Calculated properties

At the r²SCAN+rVV10 level, an O atom (bonded to 3 Ru of the surface; one of 2 alike) of reacted RuO4 (split into O2Ru (on Ru) and 2 × O (on Ru)) on (2×2)-O_hcp/Ru(0001) at θ_O = 0.25 (coverage 0.99 per nm²) (remark: other products may be lower) shows a shortest bond length O-Ru (to the surface) of 1.92 Å, a longest bond length O-Ru (to the surface) of 2.04 Å and a height above the adsorbate-free surface's top heavy atom of 0.1 Å.
At the DFT-LDA level, monoclinic P21/c ZrO2 with 3.12% cation-site Ba doping and 1.56% of O sites vacant for charge compensation (clamped to the polar phase's (001) plane at -2% biaxial strain, in its own lowest orientation, one quasi-random Zr31BaO63 cell) (remark: not checked against measurements) shows a shortest edge of the pseudocubic cell of 4.917 Å, a middle edge of the pseudocubic cell of 5.127 Å and a longest edge of the pseudocubic cell of 5.323 Å.
According to HSE, hexagonal LaMg4Cu (space group P-62m, #189) (r2SCAN structure) has a product ρλ of resistivity and mean free path (constant mean free path, along a) of 36.6 ×10⁻¹⁶ Ω m², a product ρλ of resistivity and mean free path (constant mean free path, along c) of 9.62 ×10⁻¹⁶ Ω m² and a product ρλ of resistivity and mean free path (constant mean free path, from the conductivity's mean over directions) of 18.9 ×10⁻¹⁶ Ω m².
According to rev-vdW-DF2//r²SCAN+rVV10, the etch step *IrO + *O → IrO2(g) (the Ir is an adatom, and takes O from the terrace) on Ir(111) with 8.8 O per nm² on its terrace (1.02 nm² cell) (remark: not checked against measurements; a higher saddle may lie on the way; a structure isn't fully relaxed) has a reverse barrier (from the adsorbed products) of 1.24 eV.
According to ωB97M-V/SMD//B3LYP-D4 with 12 explicit outer waters, the water-solvated [NbO(NH3)(OH)3(H2O)] complex (octahedral, singlet) has a total intrinsic atomic orbital charge on the outer waters of 0.07 e.
According to r²SCAN, polar orthorhombic HfO2 (space group Pca2_1) with 6.25% of the cations replaced by Gd and 6.25% by Nb (stress-free, one quasi-random Hf28Gd2Nb2O64 cell, uniform polarization reversal with oxygen crossing the cation planes, through Pbcm) (remark: not checked against measurements) has a switching barrier of 165.7 meV per formula unit, an energy of the reversed state relative to the start, with the dopants left in place of 1.6 meV per formula unit and a spontaneous polarization (half the charge switched along c) of 69.0 μC/cm².
At the GGA-PBEsol level, In on Co's site in fluorite-type CoSi2 (space group Fm-3m) (remark: not checked against measurements) shows a change in formation energy at a hydrostatic volume change of -1.5% of 340 meV, a change in formation energy at a hydrostatic volume change of +1.5% of -332 meV, a change in formation energy at -2% biaxial strain in the (001) plane of 318 meV, a change in formation energy at +2% biaxial strain in the (001) plane of -390 meV, a change in formation energy at -1% strain under uniaxial stress along [100] of 50 meV and a change in formation energy at +1% strain under uniaxial stress along [100] of -57 meV.
According to r²SCAN+rVV10, a slab model of the orthorhombic Pca21 Hf0.5Zr0.5O2 (011) surface (free-standing, 8 cation layers) (polar axis c, Hf and Zr in alternate planes, with 1 × (O²⁻ added on the positive face and O²⁻ taken off on the negative face) per 37 Å² cell) (remark: not checked against measurements; it may have no barrier to the lower form; only metastable) has an effective coordination number in cation layer 7 (counted from the polarization's positive face) of 6.3 and an effective coordination number in cation layer 8 (counted from the polarization's positive face) of 4.8.
According to LC-ωPBE-D3(BJ)/SMD//B3LYP-D4 with no outer waters and a literature proton hydration energy, the aqueous half-reaction [MoOF2(OH)2]⁻ + H2O + e⁻ ⇌ [MoF2(OH)4]²⁻ (remark: the same calculation in ωB97M-V/SMD missed its lab check; the method's mean absolute error on like measurements is 0.44 V) has a standard reduction potential vs SHE of -1.23 V.
At the ωB97M-V//ωB97X-D3(BJ) level, the gas-phase dissociation ZnEt(NEtMe) → ZnEt + NEtMe (remark: not checked against measurements) shows a bond dissociation energy at 0 K of 2.94 eV.
According to r²SCAN, Ce-substituted Pca2₁ ZrO2, 12.5% of cation sites ((001) film at +2% biaxial strain, one quasi-random Zr28Ce4O64 cell) (remark: not checked against measurements) has a lattice constant a of 5.429 Å, a lattice constant b of 5.226 Å and a lattice constant c of 5.097 Å.
At the RPBE + a wind-force scattering model level, the exchange of a host Cu atom with a neighboring Cu vacancy in trigonal Cu2Al3 (space group P-3m1, #164) (4.14 Å jump with fractional vector 0.33, 0.67, -0.68) (remark: the same calculation in r2SCAN missed its lab check; the jump passes through an intermediate minimum) shows an electron-wind coefficient K, the wind's effective charge times the resistivity (negative if pushed along the electron flow) (current along the jump) of -84 μΩ cm.
According to r²SCAN, an O atom (bonded to 2 In and 1 Ga; to 3 In and 1 Ga without the defect; 2.51 Å from the defect) at an O vacancy holding two H (charge +2; as one H on metal and a hydroxyl; the missing O was bonded to 2 In and 1 Ga; nearest metals Ga at 1.7 Å, In at 2.0 Å, In at 2.3 Å, In at 3.6 Å and Zn at 4.6 Å) in low-density amorphous InGaZnO4 (4.75 g/cm³) (remark: such values missed their lab check; a learned potential made the glass) has a quadrupole coupling C_Q of ¹⁷O of 5.56 MHz and a field-gradient asymmetry η of 0.60.
According to transition-state theory on r²SCAN+rVV10, the reaction C3H9Si* + H2 → C3H10Si + H* at a full inhibitor layer of chlorotrimethylsilane (bound by SiMe3Cl → SiC3H9* + Cl*; 2.2 per nm²) on bare TiN(100) surface (1.78 nm² cell, gas at 10 Pa) (remark: this method missed its lab check on layers' densities and losses; the loss may only thin the layer) has a log10 of the net rate per site in s⁻¹, ignoring competing reactions (150 °C) of -5.5, a log10 of the net rate per site in s⁻¹, ignoring competing reactions (250 °C) of -4.0, a log10 of the net rate per site in s⁻¹, ignoring competing reactions (350 °C) of -2.9 and a log10 of the net rate per site in s⁻¹, ignoring competing reactions (450 °C) of -2.1.
According to rev-vdW-DF2//r²SCAN+rVV10, the reaction Mo(NtBu)2(NMe2)2 → Mo(NtBu)(NMe2)2* + NtBu* (Mo(NtBu)2(NMe2)2 = bis(tert-butylimido)bis(dimethylamido)molybdenum) at a full inhibitor layer of pyridine (bound by pyridine → C5H4N* + ½ H2; 4.7 per nm²), less one molecule per cell, on clean (110) surface of tungsten (1.48 nm² cell) (remark: not checked against measurements; from a constrained structure, not a true saddle; the inhibitors move aside, over an unknown barrier) has a transition-state energy (relative to the separated reactants) of 4.26 eV, an activation barrier (from the adsorbed state) of 5.29 eV and a shift of the transition-state energy by the inhibitor (inhibited less uninhibited surface, each at its best site) of 8.72 eV.
According to GGA-PBEsol, non-crystalline Ni2Si (melt-quenched) (remark: a learned potential made the glass) has a density of states at the Fermi level of 0.51 states/(eV atom) and an energy above the Pnma crystal of 0.142 eV/atom.
At the r²SCAN+rVV10//rev-vdW-DF2 level, the reaction Mo(N(CH3)2)4* → Mo(N(CH3)2)3* + N(CH3)2* on Mo/N-terminated β-Mo2N(001) (remark: the same calculation in rev-vdW-DF2 missed its lab check) shows an energy of the transition state relative to the gas-phase reactant of -4.76 eV.
According to transition-state theory on r²SCAN+rVV10, the reaction [C2H3O2]* + Ti(NMe2)4 → NMe2* + [C2H3O2]Ti(NMe2)3 (Ti(NMe2)4 = tetrakis(dimethylamido)titanium) at a full inhibitor layer of acetic acid (bound by AcOH + OH* → C2H3O2* + H2O; 3.4 per nm²) on amorphous SiO2 surface bearing 4.1 OH groups per nm² (1.45 nm² cell, gas at 10 Pa) (remark: not checked against measurements; from a constrained structure, not a true saddle; one patch of a glass that a learned potential made; the separated products may be too high; the slab has a lower form; with estimated vibrations) has a log10 of the net rate per site in s⁻¹, ignoring competing reactions (150 °C) of -7.0, a log10 of the net rate per site in s⁻¹, ignoring competing reactions (250 °C) of -6.9 and a log10 of the net rate per site in s⁻¹, ignoring competing reactions (350 °C) of -6.8.
According to r²SCAN, interstitial C at the coincidence interface of NiAl(110) with Si-terminated 3C-SiC(111) (one solute atom per 1.16 nm², matched at 10:14 surface cells, rotated by 10.9°, SiC strained by 1.4% and -0.6%) (remark: not checked against measurements; an idealized interface, with no sites tried inside the SiC) has a segregation energy from an interstitial site in bulk NiAl (negative if bound) (most stable site) of -2.25 eV.
According to LAK on r²SCAN geometries, an O atom (bonded to 2 In, 1 Ga and 1 Zn; 2.50 Å from the defect) at interstitial H (charge -1; as H on metal; nearest metals Zn at 1.7 Å, Ga at 1.7 Å, Zn at 2.8 Å, Zn at 2.9 Å and Ga at 3.1 Å) in amorphous multicomponent oxide with In, Ga and Zn cations in a mole ratio of 5:1:3 (remark: such values missed their lab check; a learned potential made the glass; usually not the lowest form at this charge; includes a lasting rearrangement of the glass) has a quadrupole coupling C_Q of ¹⁷O of -2.48 MHz.
According to ωB97M-V//PBE0-D3(BJ), the gas-phase reaction GaH2(vinyl) → GaH3 + C2H2 (remark: not checked against measurements) has an activation enthalpy at 298 K (one step) of 203.9 kJ/mol, a Gibbs energy of activation at 298 K and 1 bar (one step) of 206 kJ/mol, a Gibbs energy of activation at 500 K and 1 bar (one step) of 207 kJ/mol and a Gibbs energy of activation at 700 K and 1 bar (one step) of 208 kJ/mol.
According to GGA-PBEsol, interstitial He in silicon-I (in the lowest form on its migration path) (remark: the same calculation in r2SCAN missed its lab check) has a relaxation volume (charge 0) of 4.0 Å³.
At the ωB97X-D3(BJ) level, gaseous C6F6 (name: hexafluorobenzene) shows a Hirshfeld charge on each F atom of -0.04 e and a Hirshfeld charge on each C atom of 0.04 e.
At the ωB97X-D3(BJ) level, gaseous Al(NH2)⁺ (doublet, cation of: amidoaluminium) shows a harmonic wavenumber (mode 1 of 6 in ascending order) of 351 cm-1, a harmonic wavenumber (mode 2 of 6 in ascending order) of 636 cm-1, a harmonic wavenumber (mode 3 of 6 in ascending order) of 901 cm-1, a harmonic wavenumber (mode 4 of 6 in ascending order) of 1534 cm-1, a harmonic wavenumber (mode 5 of 6 in ascending order) of 3561 cm-1 and a harmonic wavenumber (mode 6 of 6 in ascending order) of 3648 cm-1.